Simulation summary

According to DFT (LDA), CaTiO₃ in its perovskite form ((001) film clamped to the lattice of LaNiO3, space group P21/m, pseudocubic axes a ≤ b, single domain at 0 K and fixed strain) (remark: the same calculation in r2SCAN+rVV10 missed its lab check; r2SCAN+rVV10 overestimates undoped CaTiO3's permittivity) has an out-of-plane dielectric constant between fields of ±1 MV/cm of 154, an induced polarization along the film normal at E = 1 MV/cm of 13.52 μC cm⁻² and an ESD (1 MV/cm, field normal to film) of 5.64 J/cm³.
At the ωB97M-V/SMD//B3LYP-D4 level, the first transition state for hydrolysis of the Si-Ge bond of the SiGe cluster model SiH₂(OH)-Ge(GeH₃)₃ in aqueous solution (3 further explicit waters, in pure water, direct path with no adduct; at this point: Si-O forms, Si-Ge breaks and H transfer) shows a Wiberg bond order between the central Si and the leaving Ge of 0.19, an intrinsic atomic orbital (IAO) charge on the Si center of 1.31 e, an IAO-derived partial atomic charge on the Ge being displaced of -0.41 e and a WBI of the forming Si–O bond of 0.61.
At the DFT (r2SCAN) level, V(O)-Hᵢ in cubic indium(III) oxide (net spin 1 μB at charge +2 and 0 μB at charge +1, in a metastable form at charge +1) (remark: one charge is never the lowest (negative U); the pair isn't bound at some charges; from an extrapolated curve; such barriers missed their lab check, and real ones can be far lower) shows a Marcus barrier for conduction-band electron capture by the +2 charge state of 0.06 eV.
At the PBE0-D3(BJ)//ωB97X-D3(BJ) level, the ionizing collision of an electron with a free TeOCl molecule producing TeCl + O⁺ + 2e (remark: not checked against measurements) shows a thermochemical threshold at 0 K of 17.39 eV.
According to rev-vdW-DF2, the formation of Mo(NH)(OH)Cl₂* and O* from MoO(NH)(OH)Cl₂* on the Mo/N-terminated β-Mo₂N(001) slab has a TS Mo···O distance (bond cleavage) of 3.04 Å, a ν‡ (magnitude of the imaginary frequency, fixed slab) of 145 1/cm, a net atomic Bader charges summed over the adsorbate in the transition state of -1.80 e and a zero-point energy contribution to the forward activation barrier of -0.02 eV.
At the PBEsol + Boltzmann transport with a constant mean free path level, ZrGeTe in P4/nmm (r2SCAN structure) (remark: the same calculation in r2SCAN missed its lab check; so anisotropic that a polycrystal's value can lie far from the mean) shows a weak-field ordinary Hall coefficient at 295 K with the magnetic field along the a axis of -21.2 ×10⁻¹⁰ m³/C, a low-field ordinary Hall coefficient RH at 295 K for B ∥ c of 2.04 ×10⁻¹⁰ m³/C and an orientationally averaged weak-field ordinary Hall coefficient at 295 K of -13.5 ×10⁻¹⁰ m³/C.
At the RPBE//r2SCAN+rVV10 level, the etch step (*CH2)(*O)2SiF + HF(g) + NH3(g) → (*CH2)(*O)SiF2 + *OH + NH3(g) (HF breaking the Si-O back bond, with NH3 as the proton's relay; CH2 in place of one of the site's O neighbours) on α-cristobalite SiO₂(101) at a single-silanol coverage of 4.9 groups/nm² (1.63 nm² cell) (remark: not checked against measurements; a lower adsorbed state, with the proton already passed, may exist) shows an energy change on co-adsorbing the two unreacted molecules (negative means bound) of -1.02 eV.
According to r2SCAN + spin-orbit coupling + Boltzmann transport with a constant mean free path, SrZnSi in P6₃/mmc (r2SCAN structure) (remark: not checked against measurements) has a three-axis-averaged transverse orbital Δρ/ρ(0) at Bℓ = 100 T nm (ℓ the mean free path) of 2.1 %, a three-axis-averaged transverse orbital Δρ/ρ(0) at Bℓ = 1000 T nm (ℓ the mean free path) of 78 %, an ordinary (orbital) longitudinal magnetoresistance averaged over three axes at a field–mean-free-path product of 100 T nm of 0.059 % and an ordinary (orbital) longitudinal magnetoresistance averaged over three axes at a field–mean-free-path product of 1000 T nm of 1.6 %.
According to rev-vdW-DF2, the decomposition of SiH₂N(CH₃)₂* into SiHN(CH₃)₂* and H* over Si/Ti-terminated TiSi₂(131) in the C54 phase (lattice constants ordered a < b < c) (remark: this method missed its lab check) has a reaction barrier measured from the adsorbed reactant of 0.81 eV.
At the transition-state theory on rev-vdW-DF2//r2SCAN+rVV10 level, the reaction [C5H7O2]* + Ru(tmm)(CO)3 → [C5H7O2]Ru(tmm)(CO)2* + CO (Ru(tmm)(CO)3 = tricarbonyl(trimethylenemethane)ruthenium) at a full inhibitor layer of acetylacetone (enol) (bound by Hacac → C5H7O2* + ½ H2; 3.4 per nm²), less one molecule per cell, on bare TiN(100) (1.78 nm² cell, gas at 10 Pa) (remark: not checked against measurements; a structure isn't fully relaxed; from a constrained structure, not a true saddle; its electronic state is in doubt; the final products' energy is unknown; with estimated vibrations) shows a log10 of the site-normalised net rate (s⁻¹) at 150 °C, parallel reactions not considered of -30.7, a log10 of the site-normalised net rate (s⁻¹) at 250 °C, parallel reactions not considered of -25.3 and a log10 of the site-normalised net rate (s⁻¹) at 350 °C, parallel reactions not considered of -21.7.
According to ωB97M-V/SMD//B3LYP-D4, the first transition state in the aqueous cleavage of the Sn-O bond of Sn(OH)3-OGa(OH)2(H2O) (a cluster model of an oxide of In, Ga, Zn or Sn, such as IGZO or ITO) by HF2⁻ (3 further explicit waters, etchant at 1 mol/L, a path on which the metal first binds the new group; at this point: Sn-F forms) has a Wiberg bond order between the central Sn and the leaving O of 0.42, an intrinsic atomic orbital (IAO) charge on the Sn center of 1.98 e, an IAO-derived partial atomic charge on the O being displaced of -0.85 e and a WBI of the forming Sn–F bond of 0.07.
At the harmonic transition-state theory on RPBE//rev-vdW-DF2 level, the reaction Ru(cod)* + O* → Ru* + cyclo[CH(O)CH2CH2CHCHCH2CH2CH]* on Ru(0001) (cod: 1,5-cyclooctadiene) (remark: the saddle is only one stage's, and another may be higher; the barrier may be too low, as DFT didn't follow the whole path; DFT didn't follow the whole path) shows a log10 of the forward reaction rate per site in s⁻¹ at unit coverages and 200 °C of -16.6, a log10 of the forward reaction rate per site in s⁻¹ at unit coverages and 300 °C of -11.5, a log10 of the forward reaction rate per site in s⁻¹ at unit coverages and 400 °C of -7.9 and a log10 kb (s⁻¹ per site, unit coverages) at 300 °C of 2.8.